With HSE, we obtain for a nitrogen-for-oxygen substitution adjacent to a carbon-for-oxygen substitution in HfO₄Zr in Pc (polar orthorhombic phase, Hf and Zr in alternate (001) planes, charge 0, spin 1/2, on the O site with 2 Hf and 2 Zr at a mean 2.19 Å and the O site with 2 Hf and 2 Zr at a mean 2.19 Å, about C1 symmetry, nucleus: Hf with 6 O at 2.07 to 2.22 Å and 1 C at 2.38 Å, 2.38 Å from the atom with the most spin) (remark: the isotropic part lacks core polarization) a principal ¹⁷⁷Hf hyperfine value (smallest in size) of 59.4 MHz, a principal ¹⁷⁷Hf hyperfine value (middle in size) of 61.3 MHz and a principal ¹⁷⁷Hf hyperfine value (largest in size) of 76.4 MHz. With HSE, we obtain for Al on Hf's site next to Sc on Hf's site in HfO2 in Pca21 (charge -1, spin 1/2, about C1 symmetry, nucleus: Hf with 7 O at 2.03 to 2.29 Å, 2.29 Å from the atom with the most spin) (remark: this charge is never the stable one; the electron may be partly the host's own; the isotropic part lacks core polarization) a principal ¹⁷⁷Hf hyperfine value (smallest in size) of -9.05 MHz, a principal ¹⁷⁷Hf hyperfine value (middle in size) of -9.20 MHz and a principal ¹⁷⁷Hf hyperfine value (largest in size) of -9.84 MHz.